DFT results

With r2SCAN+rVV10, we obtain for H8Fe3P2O12 in P21/c a highest spin moment of any atom of 3.536 Bohr magnetons. In the lab, it shows an ordered moment of 4.6 μB (for Fe, neutron diffraction).